Simulation summary

Formula & Space group & System & Theory & Remark & Largest spin moment on one atom [μB] \\
\hline
CoF₆Os & R-3 & Au atom occupying a Co lattice site, 1 in 4 & DFT (r2SCAN) & - & 2.720 \\
Cs4RhO4 & I4/m & (100) surface, 17.2 Å film & hybrid DFT (HSE06) & not the ground state & 1.546 \\